Calculated properties

crystal  symmetry  system  theory  remark  surface energy [J/m²]
monoclinic Ti5MnIr6(0 0 1)  #10  19.8 Å thick  PBEsol  not the ground state  2.19
PbHfO3  C2/m  (110) surface, 14.9 Å film  PBEsol  -  0.62
orthorhombic Ca4AgCuN2(1 1 0)  #38  7.1 Å thick  r2SCAN  -  1.17
hexagonal Co4PtNi(11-20)  #191  8.0 Å thick  PBEsol  -  2.32
tetragonal BaSc2As2(1 0 0)  #139  8.8 Å thick  vdW-DF3-opt1  doubtful: it includes the strain energy of another functional's geometry  1.14
tetragonal MnCo8(0 0 1)  #139  5.2 Å thick  r2SCAN  -  2.42
Pt6Ni2Al  C2/m  (100) surface, 8.1 Å film  r2SCAN  -  2.17
tetragonal Hf3Te(1 1 0)  #82  7.9 Å thick  r2SCAN+SOC  doubtful: it includes the strain energy of another functional's geometry  1.14
La2Si2O7  C2/m  (110) surface, 11.4 Å film  PBEsol  -  0.80
monoclinic Pb7Se6Te(0 0 1)  #12  9.6 Å thick  r2SCAN+SOC  doubtful: it includes the strain energy of another functional's geometry  0.27
cubic PtSbSe(0 0 1)  #198  12.7 Å thick  PBEsol  -  0.52
orthorhombic Zr2Co3Si4(1 1 0)  #64  9.6 Å thick  HSE12  doubtful: it includes the strain energy of another functional's geometry  2.52
orthorhombic Pt2Cu(0 0 1)  #62  8.1 Å thick  r2SCAN+SOC  doubtful: it includes the strain energy of another functional's geometry  1.83
rhombohedral Na4AgCl5(11-20)  #166  4.0 Å thick  PBEsol  -  0.28
trigonal FeCo5(10-10)  #164  10.2 Å thick  HSE12s  doubtful: it includes the strain energy of another functional's geometry  2.86
tetragonal Y5NiAu4(1 1 0)  #123  9.9 Å thick  LDA  doubtful: it includes the strain energy of another functional's geometry  1.37